Crystal	Space group	System	Functional	Remark	Result	experiment
B20 PtAl	P2₁3	-	derived from r2SCAN, and from the RPA on the lowest face (on RPBE's orbitals, with r2SCAN's relaxation)	-	product of shear modulus and interatomic spacing divided by the surface energy in the random phase approximation 11.3	-
Ge1 Sn1 Th1	Cmcm	-	r2SCAN+rVV10	-	cell volume per atom 25.5 Å³/atom	-
Mo1 N6 Zr5(131) surface	C2/m	-	r²SCAN	-	surface formation energy 1.46 J/m^2	-
N2 Sc1 Ti2	R3̄m	-	r²SCAN	-	cell volume per atom 12.0 Å³/atom	-
Be15 Cu8 Ga8 In1 Te32	P4̄	-	HSEsol	-	calculated band gap 0.00 eV	-
Mg1 Te4 Zn3	I4̄2m	-	a fit to the RPA's screening (on r2SCAN's bands)	-	screening parameter μ 1.15 Å⁻¹	-
LiV₂O₄ spinel	-	-	r²SCAN	-	formation energy from the elements -2.61 eV/atom	-
Ca2ZnO3	C2/c	-	r²SCAN	-	total magnetic moment per atom 0.00 Bohr magnetons per atom	-
Cu1 K1 Lu2 S4	Cmcm	-	DD-r2SCANH with spin-orbit coupling	-	calculated band gap 2.36 eV	-
K3 S3 Sb1(100) surface	P2₁3	-	r2SCAN+rVV10	about 0.7 eV more on a face of like energy	CBM depth below vacuum (semi-local functional) 1.34 eV; semi-local DFT ionization potential (IP) 4.35 eV	-
Sc2Br3	C2/m	-	vdW-DF3-opt2	-	formation energy from the elements -1.46 eV/atom	-
V1 W3(211) surface	Fm3̄m	-	r²SCAN	-	surface formation energy 3.73 J/m^2	-
Cd1 Mg2 Se2 Te1	Cmc2₁	-	HSE06	-	cell volume per atom 29.3 Å³/atom	-
As1 Be1 P1 Sn1(100) surface	Cc	-	r2SCAN+rVV10	may be polar	surface formation energy 1.08 J/m^2	-
Ga1 O1 Ti2	P6₃/mmc	-	PBEsol	-	formation energy from the elements -1.57 eV/atom	-
Ba1 O9 Ti4	Pmmn	-	r²SCAN	-	density 4.50 g/cc; signed distance to the hull of all other phases (positive above) 9 meV/atom; cohesive energy 6.68 eV/atom	density = 4.6 g/cm³ (pycnometric)
tetragonal TlInTe₂	I4/mcm	-	an optimally tuned hybrid (PBE-based, with a spin-orbit correction)	-	calculated Eg^dir − Eg (optimally tuned hybrid) 0.04 eV	-
B2 La1 Pt6	R3̄m	-	r²SCAN	-	G-modulus 53 GPa; Young's modulus (Y) 145 GPa	-
Hg1 Mg1 S1 Se1	R3m	Hgᵢ defect	the study of a defect (r2SCAN+rVV10, against HSE06's band edges)	-	formation energy of the defect with the Fermi level at mid-gap, under growth conditions that favour it 1.47 eV; interstitial formation energy at mid-gap (elemental reference) 1.47 eV	-
B4 Mg1	Pnma	-	HSE06 with spin-orbit coupling where it matters, averaged at 300 K, over all directions	-	direction-averaged hole mass from HSE06 0.30 m_e	-
Sc3IrO	Cmcm	-	r2SCAN+rVV10	-	G-modulus 58 GPa; Young's modulus (Y) 152 GPa	-
Li2 Mg10 Sr1(101) surface	Fmmm	-	r²SCAN	-	work function 3.27 eV	-
Al4 Dy2 Pt1 Si2(114) surface	I4/mmm	-	r²SCAN	-	surface formation energy 1.21 J/m^2	-
C3 Ta4	R3m	-	r²SCAN	-	elongation of the Wulff shape 1.05; flatness of the Wulff construction 1; percentage of total facet area from the dominant form in the equilibrium morphology 35.9 %; average surface energy γ_avg of the Wulff particle 2.74 J/m^2; energy of formation of a 5 nm nanocrystal -0.387 eV/atom; particle sphericity from the Wulff construction 0.94	-